First-principles data

| Formula | Symmetry | lab value | Functional | Remark | Formation energy [eV per atom] |
|---|---|---|---|---|---|
| TaN | #189 | TaN (phase not stated): formation enthalpy -58.2 kcal/mol, or -1.26 eV/atom (298 K) | GGA-PBE | doubtful: it includes the strain energy of another functional's geometry | -1.2 |
| Sn2CoCdO6 | #146 | - | GGA-PBEsol | - | -1.3 |
| BiMn2SbSe4I2 | #8 | - | DFT-LDA | - | -0.4 |
| GeSc2Se2Te2 | #44 | - | SevenNet-0 (machine-learned potential) | - | -1.0 |
| Ga5Al3N8 | #119 | - | PET-MAD-S 1.6 (machine-learned potential) | - | -1.0 |
| SrMgC2O6 | Pmc21 | - | GGA-PBE | - | -2.1 |
| Ta2PbSiC2Ge2 | #3 | - | PET-MAD-S 1.6 (machine-learned potential) | - | 0.4 |
| Y6TaNbO14 | C2/m | - | revPBE | doubtful: it includes the strain energy of another functional's geometry | -3.2 |